Calculated properties

monoclinic Zr3GeO8 [C2/m], at the lattice parameters of Sn3GeO8 / MS2 / electron effective mass: 0.64 m_e
trigonal Hg2PbSSe2 [P-3m1] / PET-OMAD-S (machine-learned potential) / V/N: 23.5 Å^3/atom